TaSe2I2 (P-1), (001) surface by r²SCAN+rVV10 => ionization potential (semilocal DFT) 4.92 eV, semi-local DFT electron affinity (EA) 3.94 eV
SrOsO5 (P212121, #19), (011) surface plane by r²SCAN+rVV10 => ionization potential (semilocal DFT) 7.52 eV, semi-local DFT electron affinity (EA) 5.57 eV
Tl3SbTeS2 (P212121, #19), (100) surface plane by r²SCAN+rVV10 => ionization potential (semilocal DFT) 4.58 eV, semi-local DFT electron affinity (EA) 3.43 eV
SrInIO6 (P312, #149), (0001) surface plane by r²SCAN+rVV10 => ionization potential (semilocal DFT) 5.25 eV, semi-local DFT electron affinity (EA) 2.11 eV
ZnNiF6 (P21/c, #14), (001) surface plane by r²SCAN+rVV10 => ionization potential (semilocal DFT) 10.14 eV, semi-local DFT electron affinity (EA) 8.33 eV
LiBiF6 (R-3, #148), (01-12) surface plane by r²SCAN+rVV10 => ionization potential (semilocal DFT) 11.08 eV, semi-local DFT electron affinity (EA) 7.39 eV
Li5Pb2Cl13 (P-1, #2), (10-2) surface plane by r²SCAN+rVV10 => ionization potential (semilocal DFT) 7.66 eV, semi-local DFT electron affinity (EA) 6.08 eV
Li3TcO5 (P-1, #2), (001) surface plane by r²SCAN+rVV10 => ionization potential (semilocal DFT) 7.57 eV, semi-local DFT electron affinity (EA) 5.82 eV
Pb4Sc16O19F18 (C2, #5), (100) surface plane by r²SCAN+rVV10 => ionization potential (semilocal DFT) 4.87 eV, semi-local DFT electron affinity (EA) 1.58 eV
matlockite-type BiOCl, (001) surface plane by r²SCAN+rVV10 => ionization potential (semilocal DFT) 7.80 eV, semi-local DFT electron affinity (EA) 4.80 eV
Ba3In2O5I2 (I4/mmm, #139), (001) surface plane by r²SCAN+rVV10 => ionization potential (semilocal DFT) 6.70 eV, semi-local DFT electron affinity (EA) 4.75 eV
HgCd2F6 (Immm, #71), (101) surface plane by r²SCAN+rVV10 => ionization potential (semilocal DFT) 8.21 eV, semi-local DFT electron affinity (EA) 5.63 eV
sulvanite Cu3NbTe4, (110) surface plane by r²SCAN+rVV10 => ionization potential (semilocal DFT) 4.64 eV, semi-local DFT electron affinity (EA) 3.56 eV
ZnSb2F12 (R-3, #148), (0001) surface plane by r²SCAN+rVV10 => ionization potential (semilocal DFT) 11.18 eV, semi-local DFT electron affinity (EA) 6.16 eV
Tl2AlSe2Br (I-4m2), (110) surface by r²SCAN+rVV10 => ionization potential (semilocal DFT) 5.32 eV, semi-local DFT electron affinity (EA) 3.93 eV
ThPtGe (F-43m, #216), (110) surface plane by r²SCAN+rVV10 => ionization potential (semilocal DFT) 3.69 eV, semi-local DFT electron affinity (EA) 3.32 eV